DFT results

At the r2SCAN meta-GGA level, RbCdClBr2 (P2_1/m, monoclinic) (+1.5% (001) biaxial strain, out-of-plane dimension fixed) shows a softest optical mode frequency at q = 0 (negative if unstable) of 36.88 cm^-1, a one-third of the trace of the high-frequency dielectric tensor of 2.982 and a static refractive index n(0) averaged over directions of 1.727.